Computed values

Within r2SCAN meta-GGA, tetragonal Na2NiP [No. 129] is found to have a bulk modulus K of 18 GPa.

Within r2SCAN+rVV10, trigonal Bi2HgTe3 [No. 164] is found to have a bulk modulus K of 30 GPa.

trigonal TmAu3In2 [No. 164] was studied in DFT (PBE), where its bulk modulus K equals 83 GPa.

Within r2SCAN meta-GGA, rhombohedral MnIn3P3Se [No. 160] is found to have a bulk modulus K of 64 GPa.

trigonal ScTaBe2B2 [No. 164] was studied in r2SCAN meta-GGA, where its bulk modulus K equals 177 GPa.

Within r2SCAN meta-GGA, SrGa2H2 [P-3m1] is found to have a bulk modulus K of 50 GPa.

hexagonal ScIrGa [No. 189] was studied in r2SCAN meta-GGA, where its bulk modulus K equals 148 GPa.

Within r2SCAN meta-GGA, orthorhombic YbMgSi [No. 62] is found to have a bulk modulus K of 58 GPa.